DFT results

MN15 run on As2Se3 in No. 62 finished: calculated smallest direct gap = 2.380 eV; vs lab value: As2Se3 (phase not stated): smallest direct gap = 2.0 eV (single crystal, 300 K, optical absorption)
PBEsol run on ordered ScAl0.5Ga0.5WO6 in No. 147 finished: static permittivity = 31.2
r2SCAN run on Mo2AsP in Pmc21 finished: energy of formation = -0.42 eV/atom
PBEsol run on YCd2PO6 in R-3 (remark: without LO-TO splitting) finished: top optical phonon = 785 cm-1
LDA run on WRuNi2 in No. 139 (remark: doubtful) finished: mean Fermi velocity = 2.600 10⁵ m/s
r2SCAN0 run on MgCu2O4 in No. 88 finished: calculated band gap = 3.01 eV
HSE06 run on TiV2CN2 in No. 107 (remark: doubtful: it includes the strain energy of another functional's geometry) finished: energy of formation = -1.15 eV/atom
evGW@r2SCAN run on ScSeCl in No. 216 finished: onset of strong absorption (10 per μm) = 4.044 eV, reflectance at 589 nm = 19.39 %, refractive index at 589 nm = 2.573, extinction coefficient at 589 nm = 0.000, refractive index at 193 nm = 1.545, extinction coefficient at 193 nm = 2.156
HSE06 run on orthorhombic VIr finished: density of states within about 0.2 eV of the Fermi level = 0.149 states/eV per atom
r2SCAN+D4 run on RbMgCl3 in No. 221, -1% biaxial strain in the (110) plane (remark: without LO-TO splitting) finished: top optical phonon = 299 cm-1
r2SCAN run on SrNi2Cu3 in No. 191, on the lattice of SrNi2Zn3 finished: density of states within about 0.2 eV of the Fermi level = 0.690 states/eV per atom, largest spin moment on one atom = 0.027 μB, Drude plasma energy (mean over directions) = 4.012 eV, Drude plasma energy (in the basal plane) = 3.832 eV, Drude plasma energy (along c) = 4.349 eV, resistivity times mean free path, ρλ (mean over directions) = 14.66 10⁻¹⁶ Ω m²
r2SCAN run on LaZr3 in No. 187 finished: calculated band gap = 0.00 eV
optB88-vdW run on CsSiH2 in C2 finished: mean electron mass = 0.49 m_e
PBEsol run on KNa2TlBr3Cl in No. 6 (remark: doubtful) finished: hole mass (harmonic mean over directions) = 1.600 m_e
r2SCAN run on LiAuH2 in No. 166 finished: energy of formation = -0.30 eV/atom
PET-OMAD-S (machine-learned potential) run on ScZr2Al in No. 119 finished: energy of formation = -0.27 eV/atom